The reaction O-Si(OEt)3* + H2O → O-Si(OH)(OEt)2* + EtOH (co-reactant's ligand exchange; following O-H* + Si(OEt)4 → O-Si(OEt)3* + EtOH; the grafted Si is bonded to one O of the surface) on α-cristobalite SiO2(101) surface with a single-silanol density of 4.9 nm⁻² (lateral cell area of 1.63 nm²) was studied in r2SCAN+rVV10 (remark: the saddle covers only part of the step), where its Bader charge of the reacting Si atom at the transition state equals 3.34 e.